First-principles data

Task: estimate the r²SCAN+rVV10 result for Y₈PtTe₄S₃ in R3̄m.
Answer: reflectivity for light of wavelength 450 nm 26 %, reflectivity for light of wavelength 550 nm 28 %, reflectivity for light of wavelength 633 nm 39 % and reflectivity for light of wavelength 650 nm 40 %

Q: What does DFT (r2SCAN) give for Ca₂Ni₄SiP₃ in P4mm?
A: The reflectivity for light of wavelength 450 nm is 42 %, the reflectivity for light of wavelength 550 nm is 35 %, the reflectivity for light of wavelength 633 nm is 38 % and the reflectivity for light of wavelength 650 nm is 38 %.